Simulation summary

N_C (site 1 of 6) in NbSiC₂ [P3m1, no. 156] (5.56% N) was studied in GGA-PBE, where its density of states within about 0.4 eV of the Fermi level equals 0.379 states/eV per atom.

Within GGA-PBEsol, Pd_Cu in AlCu [P6₃/mmc, no. 194] (1 in 18) (remark: doubtful) is found to have a density of states within about 0.4 eV of the Fermi level of 0.215 states/eV per atom.

Within LAK, PdSn₄ [Ccce, no. 68] (remark: doubtful) is found to have a density of states within about 0.4 eV of the Fermi level of 0.391 states/eV per atom.

Neutral V_Mg (site 5 of 7) in Mg₁₄HfSn [Amm2, no. 38] (32-atom cell) was studied in GGA-PBE, where its density of states within about 0.4 eV of the Fermi level equals 0.497 states/eV per atom.

Ru_Ga in B2 CoGa (1 in 16) was studied in GGA-PBE, where its density of states within about 0.4 eV of the Fermi level equals 0.667 states/eV per atom, its spin polarisation near the Fermi level equals 8.50 %, its net spin moment of the cell equals 8.3 μB and its largest spin moment on one atom equals 1.546 μB.

Within GGA-PBEsol, Al substituting for Ni in BaNiS2 [P4/nmm] (12.5% Al) is found to have a density of states within about 0.4 eV of the Fermi level of 0.519 states/eV per atom, a spin polarisation near the Fermi level of -3.83 %, a net spin moment of the cell of 1.282 μB and a largest spin moment on one atom of 0.243 μB.

MoCoSi [F-43m] was studied in LAK (remark: doubtful: the average over energy may be far from the value at the Fermi level itself, and can even change the other way), where its density of states within about 0.4 eV of the Fermi level equals 0.741 states/eV per atom and its spin polarisation near the Fermi level equals 87.30 %.

Within WC, VMoCo₃Ni [C2, no. 5] is found to have a density of states within about 0.4 eV of the Fermi level of 1.294 states/eV per atom, a spin polarisation near the Fermi level of -25.14 % and a largest spin moment on one atom of 0.740 μB.